crystal & space group & system & method & remark & result \\
\hline
Co$_2$GaGe$_2$ & P$\bar{3}$m1 & (0001) face, 4.7 Å slab & r2SCAN+rVV10 & doubtful: it includes the strain energy of another functional's geometry & surface formation energy 1.27 J m⁻² \\
In$_2$TeSe & R$\bar{3}$m & neutral missing tellurium atom (v$_{Te}$), supercell size: 28 atoms & DFT (LDA) & - & mean density of states in a window of roughly ±0.4 eV centred on E$_F$ 0.372 states/eV per atom \\
Ag$_2$GaAlSe$_4$ & I$\bar{4}$ & neutral silver-on-aluminum antisite (Ag$_{Al}$), 32-atom cell, chemical potentials of the pure elements & DFT-PBEsol & - & defect formation enthalpy ΔH$_f$ 2.92 eV \\
In2AlAs2Sb & Cm & (010) surface, 6.5 Å film & DFT-PBEsol & - & electron affinity χ 4.68 eV \\
PtNiCu2Al6 & Cm & (010) surface, 8.3 Å film & DFT-PBEsol & - & surface formation energy 1.48 J m⁻² \\
TaMn4Zn & F-43m & neutral Zn-on-Ta antisite, 24-atom cell & DFT-PBEsol & doubtful & mean density of states in a window of roughly ±0.4 eV centred on E$_F$ 1.272 states/eV per atom; total magnetic moment per cell 4.096 μB; maximum site-projected spin moment 0.512 μB \\
Rh$_2$AgSe$_4$ & I4$_1$/amd & iodine at the selenium position (I$_{Se}$), 1 of 16 replaced & r2SCAN+SOC & doubtful: it includes the strain energy of another functional's geometry & energy of substitution 0.22 eV \\
KSe & P$\bar{6}$2m & neutral missing selenium atom (v$_{Se}$) (site 1 of 2), 36-atom simulation cell, K-rich chemical potentials & hybrid DFT (HSE06) & doubtful: it includes the strain energy of another functional's geometry & defect formation enthalpy ΔH$_f$ -1.14 eV \\